First-principles data

Q: What does DFT (PBE) give for the P_C defect in a sheet of C (1-in-54 replacement) (remark: doubtful)?
A: The E_vac − E_F is 4.3 eV.

Task: estimate the DFT-LDA result for Zr2Ir (101) (#140) (6.4-Å-thick slab).
Answer: E_vac − E_F 4.1 eV

Q: What does DFT-LDA give for TiAlO3 (11-20) (#161) (4.9-Å-thick slab)?
A: The E_vac − E_F is 3.9 eV.

Q: What does PBE+D3(BJ) give for a sheet of TlGaSSe (P3m1) (3 layers) (remark: doubtful)?
A: The E_vac − E_F is 4.6 eV.